{"compound": "Zr3TiSb2As2", "space_group": "P3m1", "method": "r²SCAN", "NN Ti–As separation [Å]": 2.57, "NN Zr–As separation [Å]": 2.68, "NN Ti–Sb separation [Å]": 2.85, "NN Zr–Sb separation [Å]": 2.96}
{"compound": "Fe3ZnSb12", "space_group": "R-3", "method": "HSE", "computed bandgap [eV]": 0.00}
{"compound": "GaSeF", "space_group": "Pnnm", "method": "r2SCAN+rVV10", "band gap pressure coefficient [meV/GPa]": -27.3, "computed slope of Eg versus the natural logarithm of volume [eV]": 0.89, "computed volume deformation potential of the minimum direct band gap [eV]": 0.89, "bulk modulus under hydrostatic loading [GPa]": 32.6}
{"compound": "Nb4Co5Sb5", "space_group": "I-4", "method": "r2SCAN + spin-orbit coupling", "valence-band spin-splitting energy [meV]": 4, "k-linear spin-splitting coefficient of the valence band [eV Å]": 0.11, "spin splitting of the conduction band [meV]": 19, "spin-splitting coefficient αCB [eV Å]": 0.19}
{"compound": "Ni(NH3)2Br2", "space_group": "C2/m", "method": "r2SCAN+U+rVV10 shifted to the HSE06 gap", "index of refraction at 6° to the a-axis for a wavelength of 589 nm": 1.76, "refractive index n along [010] at λ = 589 nm": 1.87, "refractive index n for 589 nm light polarised almost normal to the a–b plane": 1.90}
{"compound": "Tl2MnFeCl6", "space_group": "C2/m", "method": "r2SCAN+U+rVV10", "site-averaged Mn spin moment (incl. induced contributions) [μ_B]": 5, "site-averaged Fe spin moment (incl. induced contributions) [μ_B]": 4}
{"compound": "Mg4CoSn", "space_group": "Immm", "system": "119Sn Mössbauer spectrum", "method": "r²SCAN", "Sn Mössbauer shift δ (w.r.t. CaSnO3 or SnO2) [mm/s]": 1.98, "electric quadrupole splitting at the tin nucleus [mm/s]": 0.47, "zz component of the Sn electric-field-gradient tensor in its principal axis system [×10²¹ V/m²]": -5.66, "EFG asymmetry (Sn)": 0.17}
{"compound": "NbTeS4", "space_group": "P-1", "method": "r2SCAN + spin-orbit coupling", "valence-band spin-splitting energy [meV]": 0.00, "k-linear spin-splitting coefficient of the valence band [eV Å]": 0.00, "spin splitting of the conduction band [meV]": 0.00, "spin-splitting coefficient αCB [eV Å]": 0.00}
{"compound": "Ba2Gd2Si4O13", "space_group": "C2/c", "method": "r2SCAN shifted to the HSE06 gap", "index of refraction at 27° to the a-axis for a wavelength of 589 nm": 1.73, "principal refractive index at 589 nm (axis inclined 13° to c)": 1.74, "refractive index n along [010] at λ = 589 nm": 1.75}
{"compound": "K2Np2PuS6", "space_group": "C2/m", "method": "r2SCAN+rVV10", "net spin moment [Bohr magnetons per atom]": 1.09}
{"compound": "YPd8Au2", "space_group": "C2/m", "method": "r²SCAN", "elastic shear modulus [GPa]": 48.0, "elastic modulus (E) [GPa]": 131, "Poisson's coefficient ν": 0.36, "density [g/cc]": 12.4, "bulk modulus under hydrostatic loading [GPa]": 158, "universal elastic anisotropy (AU)": 1.3}
{"compound": "KMgH9C2O10", "space_group": "P-1", "method": "r²SCAN", "stiffness matrix element C45 [GPa]": -0.4, "stiffness matrix element C46 [GPa]": 9.2, "stiffness matrix element C56 [GPa]": 0.7}